Calculated properties

a (100)-oriented monoclinic YAgS2 surface in C2 (10.0 Å thick) was studied in r2SCAN, where its ionization potential equals 6.25 eV.
Within r2SCAN, a (11-20)-oriented hexagonal LaScO3 surface in P-6m2 (8.9 Å thick) is found to have an ionization potential of 4.85 eV.
a (100)-oriented tetragonal Fr4OCl2 surface in I4/mmm (11.6 Å thick) was studied in HISS, where its ionization potential equals 3.13 eV.
Within r2SCAN, the (001) surface of SrOsO3 in C2/m (4.1 Å film) is found to have an ionization potential of 4.03 eV.
When Bi2Te3 (R-3m) is measured, the ionisation energy is 5.3 eV (photoemission threshold). A sheet of Bi2Te3 in R3m (3 layers) was studied in HSE06+D3 (remark: doubtful), where its ionization potential equals 5.36 eV.
a (001)-oriented monoclinic Ca4O3F2 surface in C2/m (14.3 Å thick) was studied in PBEsol, where its ionization potential equals 5.20 eV.
Within HSE06, a (11-20)-oriented hexagonal CaAuAs surface in P63mc (6.6 Å thick) is found to have an ionization potential of 4.81 eV.
A freestanding sheet of W4MoS6Te4 was studied in HSE06 (remark: doubtful), where its ionization potential equals 5.20 eV.
Within HSE06, a (010)-oriented monoclinic K2BeO2 surface in P21/c (11.5 Å thick) is found to have an ionization potential of 4.15 eV.
Within HSE06, a (110)-oriented cubic NiBi2 surface in Pa-3 (4.6 Å thick) is found to have an ionization potential of 4.34 eV.
Within r2SCAN+rVV10, a (100)-oriented orthorhombic NiSiSe surface in Pca21 (8.5 Å thick) is found to have an ionization potential of 4.84 eV.
Within WC, a (11-20)-oriented rhombohedral HgZn4SeTe4 surface in R3m (4.3 Å thick) is found to have an ionization potential of 5.52 eV.